First-principles data

Calculations on Co<sub>2</sub>NiAl [I4/mmm] with DFT (PBEsol) yield a mean atomic volume of 10.9 Å^3/atom. Calculations on NaLiAg<sub>2</sub>Se<sub>2</sub> [P4mm] with DFT (PBEsol) (remark: without LO-TO splitting) yield a highest optical phonon frequency at Γ of 207 cm-1. With DFT (PBEsol), we obtain for SnGePb6 [Amm2] a mean atomic volume of 29.5 Å^3/atom. With r2SCAN meta-GGA, we obtain for Zn2GeSiN4 [Pc] (-1.5% biaxial strain in the (010) plane) a calculated minimum direct band gap of 3.422 eV. With PBE+D3(BJ), we obtain for InAlAsP [Pmn21] (on the lattice of InGaAsP) a calculated minimum direct band gap of 1.275 eV. Calculations on NaCdSb [Pnma] (+1.6% biaxial strain in the (001) plane, other dimensions held) with DFT (PBEsol) yield a mean nearest-neighbour distance of 2.999 Å, a minimum first-shell coordination distance d<sub>min</sub> of Cd of 2.876 Å and a longest Cd bond length in the first coordination shell of 2.979 Å. With DFT (PBEsol), we obtain for TaNbC [P2/m] (-0.5% biaxial strain in the (001) plane) a longest C bond length in the first coordination shell of 2.182 Å and a strain component in the direction normal to (001) of 0.368 %. With DFT (PBEsol), we obtain for Co<sub>2</sub>PtNiSi<sub>4</sub> [Pm] (at 4.5 GPa) a length of lattice vector a of 5.156 Å, a b of 3.287 Å, a c-axis length of 5.760 Å, a mass density of 8.233 g/cc, a mean nearest-neighbour distance of 2.275 Å and a minimum first-shell coordination distance d<sub>min</sub> of Si of 2.213 Å.